{"formula": "alpha-quartz SiO₂", "sg": "No. 154", "case": "substitutional Nb on the Si site (Nb_Si), charge 0, spin 1/2, about C2 symmetry, nucleus: Nb with 4 O at 1.89 to 1.90 Å, part of the defect and with the most spin", "xc": "HSE06", "remark": "transition-metal guests' couplings missed their lab check; much of the isotropic part may be the PAW potential's error; the PAW potential put a test molecule's isotropic part far off; the orbital term is left out, and may be large", "isotropic ⁹³Nb hyperfine coupling a [MHz]": 241}